Computed values

## 4H-carborundum in P6₃mc, #186, substitutional tungsten impurity at the silicon site, 4H, Si(k) site, neutral charge state, 2 unpaired electrons, defect concentration 1×10²⁰ cm⁻³
HSE06 (partly with r2SCAN force constants) + T-matrix and Boltzmann transport results
remark: the same calculation in r2SCAN missed its lab check; leaves out scattering by the defect's spin or reorientation; from a small supercell, whose images affect the defect strongly
phonon thermal conductivity normal to the c-axis at 300 K: 147 W m⁻¹ K⁻¹
κph(300 K) along c: 126 W m⁻¹ K⁻¹